DFT results

Within r²SCAN+rVV10, one He atom on free-standing graphene with a ten-atom hole (two fused rings) whose 8 rim atoms each carry one H (remark: r2SCAN+rVV10 missed its lab check on the few such cases measured) is found to have an energy relative to the free gas (at the transition state for passing through) of 0.084 eV, an adsorption energy (in its physisorption well, negative if bound) of -0.013 eV and a barrier to pass through the sheet from its physisorption well of 0.098 eV.
Within r²SCAN + a Boltzmann size-effect model, D022 TaPd3 (space group I4/mmm) ((110) top surface, current in that plane and perpendicular to [1-11], single crystal with fully diffuse surfaces) (remark: not checked against measurements; its bulk resistivity comes from a calculation that missed its lab check) is found to have a thin-film resistivity at 295 K (5 nm thick) of 27.5 μΩ cm, a thin-film resistivity at 295 K (10 nm thick) of 19.1 μΩ cm and a thin-film resistivity at 295 K (20 nm thick) of 14.5 μΩ cm.
Within HSE06, the point defect V(Ga) in alpha-gallium nitride (charge -2, spin 1/2, about Cs symmetry, nucleus: Ga with 4 N at 1.94 to 1.96 Å, 4.74 Å from the atom with the most spin, mean of 2 alike) (remark: the isotropic part lacks core polarization) is found to have an isotropic ⁶⁹Ga hyperfine coupling a of 4.29 MHz and an axial ⁶⁹Ga hyperfine coupling b (A∥ = a + 2b) of 1.88 MHz.
Within PBE0-D3(BJ)//ωB97X-D3(BJ), the gas-phase dissociative electron attachment e⁻ + TaCl3(OtBu) → TaCl2(OtBu)⁻ + Cl (remark: not checked against measurements) is found to have a thermochemical threshold energy at 0 K of 3.67 eV.